First-principles data

1. amorphous InGaZnO4 of low density (5.53 g/cm³), O atom (bonded to 1 Ga and 2 Zn; to 1 In, 1 Ga and 2 Zn without the defect; 2.90 Å from the defect) at an O vacancy holding one H (charge -1; as H on metal; the missing O was bonded to 2 In and 1 Ga; nearest metals Ga at 2.0 Å, In at 2.6 Å, In at 2.9 Å, Ga at 2.9 Å and Zn at 3.3 Å): DFT-r2SCAN (remark: not checked against measurements; a learned potential made the glass; metals trap two of the electrons, and in HSE06 such forms are almost never as stable as charge +1; without the cell's charged background, about 0.2 eV higher per unit of positive charge; with the core hole its sign may differ) O 1s binding energy shift in the initial-state approximation, relative to the O mean in the pristine film -0.64 eV, initial-state oxygen 1s core-electron binding energy minus that of the same atom without the defect -0.33 eV